clean (110) surface of tungsten, reaction Hf(NMe2)4 → Hf(NMe2)3* + NMe2* (Hf(NMe2)4 = tetrakis(dimethylamido)hafnium) at a full inhibitor layer of methanethiol (bound by MeSH → CH3S* + ½ H2; 8.1 per nm²), less one molecule per cell,, cell footprint 1.48 nm² by r2SCAN+rVV10 (remark: an unconfirmed saddle; the inhibitors move aside, over an unknown barrier; the reference layer relaxed to a lower form) => net Bader charge of the reacting W atom at the TS 0.37 e, net Bader charge of the reacting Hf atom at the TS 2.38 e, net Bader charge of the reacting N atom at the TS -1.15 e
bare monoclinic WO3(001), ligand transfer O* + SOCl2 → O-SOCl* + Cl*, which hands Cl to a top W atom (originally bonded to 5 O), 1.08 nm² cell by r2SCAN+rVV10 => Bader charge of the reacting W at the TS 3.12 e, Bader charge of the reacting O at the TS -0.91 e, Bader charge of the reacting S at the TS 1.93 e, Bader charge of the reacting Cl at the TS -0.56 e